First-principles data

## MgCo6SbAs3 in P-6m2, #187, Mg_Co^0 center (4-fold site), supercell size: 33 atoms
PBEsol+DMFT results
largest long-lived d-shell local moment in the paramagnetic state: 0.336 Bohr magnetons
max. d-shell μ_inst: 1.442 Bohr magnetons